Task: estimate the optB88-vdW//rev-vdW-DF2 result for scission of surface-bound CH2NH2 into surface-bound CH2 and NH2 on Cu(111) (remark: the same calculation in rev-vdW-DF2 missed its lab check).
Answer: forward barrier Ea,fwd, referenced to the adsorbed reactant 1.40 eV

Task: estimate the HSE result for C_Si in B20 RuSi (remark: this method missed its lab check).
Answer: sole stable charge state 0.00 e

Task: estimate the HISS result for a regular O atom near the interface of amorphous Al2O3 on amorphous InGa3Zn2O8 (1.2 Å into the amorphous Al2O3 from interface 1, total charge +1, reaction: O-H → H on another O, sought towards the channel's middle) (remark: one path at one site in one model; the products have a lower arrangement; not checked against measurements).
Answer: reverse activation energy 0.97 eV

Q: What does ωB97M-V//ωB97X-D3(BJ) give for gaseous MoO(acac)2 (name: bis(acetylacetonato)oxomolybdenum) (remark: a ground state's spin is unsure)?
A: The C 2p character of the excess-electron orbital in the relaxed anion is 65 %, the O 2p character of the excess-electron orbital in the relaxed anion is 20 %, the H 1s character of the excess-electron orbital in the relaxed anion is 8 % and the r_rms of the extra electron's orbital in the relaxed anion is 2.3 angstrom.

Q: What does GGA-PBEsol give for Cu20Al80 with an amorphous structure (quenched from the melt) (remark: a learned potential made the glass)?
A: The shortest Cu–Cu distance is 2.40 angstrom, the shortest Cu–Al distance is 2.38 angstrom and the shortest Al–Al distance is 2.58 angstrom.

Task: estimate the GGA-PBEsol result for wurtzite Zn0.67Mg0.33O with Li on 4.17% of the cation sites and compensating vacancies on 2.08% of the O sites (zero pressure, one Zn30Mg16Li2O47 SQS) (remark: not checked against measurements).
Answer: piezoelectrically stiffened longitudinal sound velocity along the c axis 6.54 km s⁻¹

Q: What does r²SCAN give for AlN (wurtzite), Y content 8.33% of all cation sites, adjacent basal planes filled in turn by Y (variable-cell relaxation to zero stress, Al44Y4N48 supercell) (remark: not checked against measurements)?
A: The a-axis lattice parameter is 3.163 angstrom and the lattice constant c is 5.060 angstrom.

Task: estimate the GGA-PBEsol result for diffusion of interstitial Pd in β-Ga2O3 in C2/m (path: the lowest for long-range travel along one line, charge 0) (remark: not checked against measurements).
Answer: lowest principal value of the elastic dipole difference, saddle point minus orientation-averaged ground state (positive = expansive) -2.2 eV, middle eigenvalue of ΔP = P_saddle − ⟨P_ground state⟩, with ⟨ ⟩ the average over orientations (positive for lattice expansion) -2.0 eV and largest principal value of the saddle-point elastic dipole tensor relative to the orientationally averaged ground-state dipole tensor (positive for lattice expansion) 0.3 eV

Q: What does transition-state theory on r²SCAN+rVV10 give for the reaction O-[C6H15Si]* + Hf(NMe2)4 → O-Hf(NMe2)3* + [C6H15Si]NMe2 (Hf(NMe2)4 = tetrakis(dimethylamido)hafnium) at a full inhibitor layer of butyl(dimethylamino)dimethylsilane (bound by SiMe2(nBu)(NMe2) + H* → SiC6H15* + C2H7N; 2.1 per nm²) on a-SiO2 slab with 4.1 surface OH per nm² (lateral cell area 1.45 nm², under 10 Pa of gas) (remark: not checked against measurements; from a constrained structure, not a true saddle; one patch of a glass that a learned potential made; the slab has a lower form; the true top may be higher; with estimated vibrations)?
A: The log10 of the pre-exponential factor for the reaction from the adsorbed state in s⁻¹ at 250 °C is 9.9 and the log10 of the surface reaction rate constant relative to the adsorbed state, k in s⁻¹, T = 250 °C is -7.2.

Q: What does ωB97M-V without VV10//ωB97X-D3(BJ) give for gaseous ZrCl3(OAc) (name: (acetato)trichlorozirconium)?
A: The dipole moment μ is 4.52 D.

Q: What does PBEsol on rescaled r²SCAN geometries give for a freestanding 1.07-nm-thick (111)-oriented thin film of cubic NiAl in Pm-3m (13 atomic layers, Al-terminated on both sides, ordered O adlayer of 7.1 atoms/nm² on the top surface, T = 300 K, transport along [1-21]) (remark: not checked against measurements)?
A: The G_ball/W (ΔEF = -0.2 eV) is 6.77 G₀/nm, the G_ball/W (ΔEF = -0.1 eV) is 7.46 G₀/nm, the G_ball/W (ΔEF = +0.1 eV) is 6.65 G₀/nm and the G_ball/W (ΔEF = +0.2 eV) is 6.93 G₀/nm.

Task: estimate the RPBE result for Cr on Ni's site in Ni in Fm-3m (remark: this method missed its lab check).
Answer: ΔE^f (hydrostatic, ΔV/V0 = -1.5%) 18 meV, ΔE^f (hydrostatic, ΔV/V0 = +1.5%) -19 meV, change in defect formation energy at -2% biaxial strain in the (111) plane 34 meV, change in defect formation energy at +2% biaxial strain in the (111) plane -37 meV, ΔEf at -1% strain under uniaxial stress along [100] 3 meV and ΔEf at +1% strain under uniaxial stress along [100] -4 meV